crystal & symmetry & theory & result \\
\hline
Sc$_2$Se$_3$ & C2/m & r2SCAN & mean vibrational wavenumber of the Sc sublattice 197 1/cm; mean vibrational wavenumber of the Se sublattice 142 1/cm \\
CdLiPO$_4$ & Pna2$_1$ & r2SCAN & mean vibrational wavenumber of the Li sublattice 317 1/cm; mean vibrational wavenumber of the Cd sublattice 129 1/cm; mean vibrational wavenumber of the P sublattice 633 1/cm; mean vibrational wavenumber of the O sublattice 494 1/cm \\
Cu$_3$K$_2$P$_4$O$_{12}$F$_4$ & P2$_1$/c & r2SCAN & mean vibrational wavenumber of the K sublattice 119 1/cm; mean vibrational wavenumber of the Cu sublattice 186 1/cm; mean vibrational wavenumber of the P sublattice 634 1/cm; mean vibrational wavenumber of the O sublattice 512 1/cm; mean vibrational wavenumber of the F sublattice 358 1/cm \\
KOsF6 & R-3 & r2SCAN & mean vibrational wavenumber of the K sublattice 100 1/cm; mean vibrational wavenumber of the Os sublattice 189 1/cm; mean vibrational wavenumber of the F sublattice 321 1/cm \\
Lu$_2$O$_3$ & R$\bar{3}$c & r2SCAN & mean vibrational wavenumber of the Lu sublattice 140 1/cm; mean vibrational wavenumber of the O sublattice 414 1/cm \\
Tl2Mn(SO4)2·6H2O & P21/c & r²SCAN+U+rVV10 & mean vibrational wavenumber of the Tl sublattice 43 1/cm; mean vibrational wavenumber of the Mn sublattice 179 1/cm; mean vibrational wavenumber of the H sublattice 1690 1/cm; mean vibrational wavenumber of the S sublattice 663 1/cm; mean vibrational wavenumber of the O sublattice 443 1/cm \\
cubic Ca3AsBr3 & Pm-3m & r²SCAN+rVV10 & mean vibrational wavenumber of the Ca sublattice 172 1/cm; mean vibrational wavenumber of the As sublattice 145 1/cm; mean vibrational wavenumber of the Br sublattice 91 1/cm \\
NbCs$_2$I$_2$Br$_4$ & I4/mmm & r²SCAN+rVV10 & DOS-weighted average phonon frequency ω$_{av}$ 89 1/cm; Debye temperature from the mean phonon frequency 170 K; largest phonon DOS gap 21 1/cm; ZPVE 16.5 meV per atom; specific heat capacity at constant volume c$_V$ (T = 298 K) 0.236 J g⁻¹ K⁻¹ \\
AlGaSbAs & R3m & r²SCAN+rVV10 & mean vibrational wavenumber of the Ga sublattice 159 1/cm; mean vibrational wavenumber of the Al sublattice 307 1/cm; mean vibrational wavenumber of the Sb sublattice 127 1/cm; mean vibrational wavenumber of the As sublattice 168 1/cm \\
VCrSr$_2$O$_6$ & Fm$\bar{3}$m & r²SCAN+U & mean vibrational wavenumber of the Sr sublattice 134 1/cm; mean vibrational wavenumber of the Cr sublattice 314 1/cm; mean vibrational wavenumber of the V sublattice 323 1/cm; mean vibrational wavenumber of the O sublattice 414 1/cm \\
Ta$_3$Ge & P4$_2$/n & r2SCAN & mean vibrational wavenumber of the Ta sublattice 132 1/cm; mean vibrational wavenumber of the Ge sublattice 232 1/cm \\
Er2SiO4Se & Pbcm & r2SCAN & mean vibrational wavenumber of the Er sublattice 122 1/cm; mean vibrational wavenumber of the Si sublattice 591 1/cm; mean vibrational wavenumber of the O sublattice 495 1/cm; mean vibrational wavenumber of the Se sublattice 144 1/cm \\
RbZn(HSeO3)2Br & P2/c & r2SCAN & mean vibrational wavenumber of the Rb sublattice 76 1/cm; mean vibrational wavenumber of the Zn sublattice 164 1/cm; mean vibrational wavenumber of the H sublattice 1619 1/cm; mean vibrational wavenumber of the Se sublattice 243 1/cm; mean vibrational wavenumber of the Br sublattice 90 1/cm; mean vibrational wavenumber of the O sublattice 424 1/cm \\
VFeF$_6$ & R$\bar{3}$ & r²SCAN+U & mean vibrational wavenumber of the Fe sublattice 271 1/cm; mean vibrational wavenumber of the V sublattice 324 1/cm; mean vibrational wavenumber of the F sublattice 296 1/cm \\
TiRhBiO$_6$ & P312 & r2SCAN & DOS-weighted average phonon frequency ω$_{av}$ 342 1/cm; Debye temperature from the mean phonon frequency 656 K; largest phonon DOS gap 65 1/cm; ZPVE 63.6 meV per atom; specific heat capacity at constant volume c$_V$ (T = 298 K) 0.384 J g⁻¹ K⁻¹ \\
Sr2Fe3O3Se2 & Pbam & r2SCAN & mean vibrational wavenumber of the Sr sublattice 128 1/cm; mean vibrational wavenumber of the Fe sublattice 169 1/cm; mean vibrational wavenumber of the O sublattice 348 1/cm; mean vibrational wavenumber of the Se sublattice 141 1/cm \\
low-temperature phase BiMn & - & r2SCAN & mean vibrational wavenumber of the Mn sublattice 146 1/cm; mean vibrational wavenumber of the Bi sublattice 73 1/cm \\
CuAu-ordered InGaSb2 & P-4m2 & r²SCAN+rVV10 & mean vibrational wavenumber of the In sublattice 119 1/cm; mean vibrational wavenumber of the Ga sublattice 155 1/cm; mean vibrational wavenumber of the Sb sublattice 125 1/cm \\
LiAg2VO4 & I-4 & r2SCAN & mean vibrational wavenumber of the Li sublattice 422 1/cm; mean vibrational wavenumber of the Ag sublattice 68 1/cm; mean vibrational wavenumber of the V sublattice 392 1/cm; mean vibrational wavenumber of the O sublattice 412 1/cm \\
ZrPO$_4$ & Cm & r2SCAN & mean vibrational wavenumber of the Zr sublattice 229 1/cm; mean vibrational wavenumber of the P sublattice 570 1/cm; mean vibrational wavenumber of the O sublattice 484 1/cm \\
K3P11 & Pbcn & r²SCAN+rVV10 & mean vibrational wavenumber of the K sublattice 104 1/cm; mean vibrational wavenumber of the P sublattice 282 1/cm \\
Ba$_3$Te$_2$Se & P$\bar{3}$m1 & r²SCAN+rVV10 & mean vibrational wavenumber of the Ba sublattice 83 1/cm; mean vibrational wavenumber of the Te sublattice 85 1/cm; mean vibrational wavenumber of the Se sublattice 102 1/cm \\
FePSe & P21/c & r2SCAN & mean vibrational wavenumber of the Fe sublattice 288 1/cm; mean vibrational wavenumber of the P sublattice 316 1/cm; mean vibrational wavenumber of the Se sublattice 217 1/cm \\
Sc3PdAu2In3 & P-62m & r2SCAN & mean vibrational wavenumber of the Sc sublattice 176 1/cm; mean vibrational wavenumber of the Pd sublattice 132 1/cm; mean vibrational wavenumber of the Au sublattice 84 1/cm; mean vibrational wavenumber of the In sublattice 124 1/cm \\
Na2S2O6·2H2O & Pnma & r2SCAN & mean vibrational wavenumber of the Na sublattice 179 1/cm; mean vibrational wavenumber of the H sublattice 1698 1/cm; mean vibrational wavenumber of the S sublattice 638 1/cm; mean vibrational wavenumber of the O sublattice 455 1/cm \\
BeCd$_4$Te$_5$ & I$\bar{4}$ & r²SCAN+rVV10 & mean vibrational wavenumber of the Cd sublattice 96 1/cm; mean vibrational wavenumber of the Be sublattice 405 1/cm; mean vibrational wavenumber of the Te sublattice 110 1/cm \\
x-Ca$_2$SiO$_4$ & - & r2SCAN & mean vibrational wavenumber of the Ca sublattice 225 1/cm; mean vibrational wavenumber of the Si sublattice 588 1/cm; mean vibrational wavenumber of the O sublattice 459 1/cm \\
CaBa$_2$F$_6$ & Immm & r2SCAN & mean vibrational wavenumber of the Ba sublattice 113 1/cm; mean vibrational wavenumber of the Ca sublattice 191 1/cm; mean vibrational wavenumber of the F sublattice 230 1/cm \\
In$_4$MnMgS$_8$ & R3m & r2SCAN & DOS-weighted average phonon frequency ω$_{av}$ 197 1/cm; Debye temperature from the mean phonon frequency 378 K; largest phonon DOS gap 8 1/cm; ZPVE 36.7 meV per atom; specific heat capacity at constant volume c$_V$ (T = 298 K) 0.402 J g⁻¹ K⁻¹ \\
marcasite LiO$_2$ & - & r2SCAN & DOS-weighted average phonon frequency ω$_{av}$ 391 1/cm; Debye temperature from the mean phonon frequency 749 K; largest phonon DOS gap 648 1/cm; ZPVE 72.6 meV per atom; specific heat capacity at constant volume c$_V$ (T = 298 K) 1.46 J g⁻¹ K⁻¹ \\
BaSr3Co4O12 & P1 & r²SCAN+U & mean vibrational wavenumber of the Ba sublattice 108 1/cm; mean vibrational wavenumber of the Sr sublattice 115 1/cm; mean vibrational wavenumber of the Co sublattice 351 1/cm; mean vibrational wavenumber of the O sublattice 423 1/cm \\
AlPdCsF$_6$ & Pnma & r2SCAN & mean vibrational wavenumber of the Cs sublattice 52 1/cm; mean vibrational wavenumber of the Pd sublattice 163 1/cm; mean vibrational wavenumber of the Al sublattice 462 1/cm; mean vibrational wavenumber of the F sublattice 304 1/cm \\